With DFT-PBEsol, we obtain for the Ni_{Ru} defect in cubic AlCoCuRu (F-43m, #216) (1/8 substitution) a substitutional energy of -0.76 eV.
With DFT-r2SCAN, we obtain for the Cd_{Zn} defect in tetragonal Co3Sc4Zn (P4/mmm, #123) (1/4 substitution) a substitutional energy of 0.22 eV.
With DFT-HSE06, we obtain for Cd substituting for Ag in AgAlO2 (Pna21) (1 in 8) (remark: doubtful: it includes the strain energy of another functional's geometry) a substitutional energy of -0.29 eV.
With PET-OMat-S (machine-learned potential), we obtain for Y substituting for Sc in a sheet of ScI3 (1 in 8) a substitutional energy of -0.69 eV.
With vdW-DF, we obtain for the Cr_{Si} defect in trigonal Si2Ti (P3_212, #153) (1/18 substitution) (remark: doubtful: it includes the strain energy of another functional's geometry) a substitutional energy of 1.51 eV.
With DFT-HSE06, we obtain for the Cd_{Au} defect in L12 Au3Cu (1/24 substitution) a substitutional energy of -0.33 eV.
With r2SCAN+D3(BJ)-ATM+SOC, we obtain for the Mg_{In} defect in monoclinic At3In (C2/m, #12) (1/8 substitution) (remark: doubtful: it includes the strain energy of another functional's geometry) a substitutional energy of -0.91 eV.
With DFT-HSE06, we obtain for the In_{Al} defect in cubic Al2BRh6 (Fm-3m, #225) (1/8 substitution) a substitutional energy of 1.04 eV.
With DFT (LDA), we obtain for the Cu_{Zn} defect (site 3 of 4) in orthorhombic SSeZn2 (Pmc2_1, #26) (1/16 substitution) (remark: doubtful: it includes the strain energy of another functional's geometry) a substitutional energy of 1.46 eV.
Calculations on the Ca_{K} defect (site 4 of 4) in triclinic K4O4Sn (P-1, #2) (1/16 substitution) with DFT-r2SCAN yield a substitutional energy of -1.02 eV.
With r2SCAN+SOC, we obtain for the S_{N} defect in monoclinic CNSe2Y4 (P2/m, #10) (1/4 substitution) (remark: doubtful: it includes the strain energy of another functional's geometry) a substitutional energy of -0.83 eV.
Calculations on the In_{Si} defect in tetragonal S2Si (I-42d, #122) (1/16 substitution) with DFT-PBEsol yield a substitutional energy of 1.97 eV.
With BEEF-vdW, we obtain for the Y_{Sr} defect in tetragonal NNbO2Sr (P4mm, #99) (1/8 substitution) a substitutional energy of -0.04 eV.
With DFT-r2SCAN, we obtain for Cd substituting for Cr in CrN (I4/mmm) (1 in 16) a substitutional energy of 4.44 eV.
Calculations on the Be_{Sn} defect in hexagonal SnTi2 (P6_3/mmc, #194) (1/12 substitution) with DFT-PBEsol (remark: doubtful) yield a substitutional energy of 1.23 eV.
Calculations on Bi substituting for Zr in Hf3Zr2CN4 (I4/mmm) (1 in 10) with DFT-r2SCAN yield a substitutional energy of 7.61 eV.
With PET-OMat-S (machine-learned potential), we obtain for the Fe_{Pt} defect in hexagonal PtSiZr (P6_3mc, #186) (1/12 substitution) a substitutional energy of 1.17 eV.
With DFT-HSE06, we obtain for Te substituting for Se in Ni3InSnSe2 (R-3m) (1 in 8) a substitutional energy of 0.77 eV.
With r2SCAN+D3(BJ)-ATM, we obtain for S substituting for O (4-fold site) in KAgCO3 (Ibca) (1 in 12) a substitutional energy of 2.27 eV.
With MACE-MPA-0 (machine-learned potential), we obtain for Zn substituting for Au in CrPd9Au2 (P4/mmm) (1 in 4) (remark: not the ground state) a substitutional energy of -1.07 eV.
Calculations on the Zn_{Cr} defect (site 1 of 2) in rhombohedral Cr2MnSe6Ti (R3, #146) (1/6 substitution) with PET-OMat-S (machine-learned potential) yield a substitutional energy of 0.34 eV.
Calculations on Te substituting for S (site 1 of 2) in 4H-ZnS (P63mc) (1 in 16) with r2SCAN+D3(BJ)-ATM+SOC yield a substitutional energy of 1.57 eV.
With DFT-HSE06, we obtain for the W_{Ru} defect (next to 2 Al, 2 Rh, 4 Ru and 6 Ti) in orthorhombic Al2RhRu3Ti2 (Pmm2, #25) (1/12 substitution) (remark: doubtful: the cell isn't fully relaxed) a substitutional energy of 3.31 eV.
Calculations on the Cu_{Ge} defect in tetragonal Al4CoGe2Sc2 (I4/mmm, #139) (1/8 substitution) with r2SCAN+rVV10 yield a substitutional energy of 1.17 eV.
With vdW-DF3-opt1, we obtain for the As_{Pt} defect in trigonal Al3Pt2 (P-3m1, #164) (1/18 substitution) a substitutional energy of 3.25 eV.
Calculations on the Se_{S} defect in triclinic K2MoO3S (P-1, #2) (1/4 substitution) with OFR2 (remark: doubtful: it includes the strain energy of another functional's geometry) yield a substitutional energy of 0.41 eV.
Calculations on the Li_{Pt} defect in A15 Mo3Pt (Pm-3n, #223) (1/8 substitution) with DFT-PBEsol yield a substitutional energy of 1.70 eV.
Calculations on the Ga_{Zn} defect in tetragonal Rh9W2Zn (P4/mmm, #123) (1/4 substitution) with DFT-r2SCAN yield a substitutional energy of -0.69 eV.
With TPSS, we obtain for the Bi_{Sb} defect in hexagonal InPd2Sb (P-6m2, #187) (1/8 substitution) (remark: doubtful: it includes the strain energy of another functional's geometry) a substitutional energy of 0.36 eV.
With DFT-PBEsol, we obtain for the Lu_{Mg} defect in chalcopyrite As2MgSi (1/16 substitution) a substitutional energy of 0.52 eV.
Calculations on the Mn_{Mo} defect (site 3 of 3) in orthorhombic Mo3Rh5 (Amm2, #38) (1/12 substitution) with r2SCAN+rVV10 yield a substitutional energy of 0.04 eV.
Calculations on the S_{Te} defect in rhombohedral PtTe (R-3m, #166) (1/14 substitution) with SG4 (remark: doubtful: it includes the strain energy of another functional's geometry) yield a substitutional energy of 0.30 eV.